DFT results

Fe9Ga2O12 (P-1) / r²SCAN+U / magnetic moment 0.0 μB per atom
Rb2TiO3 (Cmce, No. 64) / HSE06 / magnetic moment 0.0 μB per atom
Y3MgC (Pm-3m, No. 221) / r2SCAN / magnetic moment 0.2 μB per atom
Be2SnSiAs4 (I-4, No. 82) / r2SCAN / magnetic moment 0.0 μB per atom